DFT-LDA run on Rb2In2PbSn (P4mm), +5.4% shear strain between [001] and [110] finished: strain energy per atom = 2.274 meV per atom, shearing stress (τ) = 0.416 GPa
DFT (PBEsol) run on HfNb2N (P4/nmm), +3% biaxial strain in the (001) plane, other dimensions held finished: strain energy per atom = 35.52 meV per atom, average in-plane stress (tensile positive) = 11.97 GPa
mBEEF run on Cd2SnSiP4 (I-4), (110) biaxial strain, ε = -1.2% finished: strain energy per atom = 3.309 meV per atom, average in-plane stress (tensile positive) = -1.718 GPa
DFT (r2SCAN) run on InGaAl3N5 (R3m), (0001) biaxial strain, ε = +1.5% finished: strain energy per atom = 6.590 meV per atom, average in-plane stress (tensile positive) = 6.131 GPa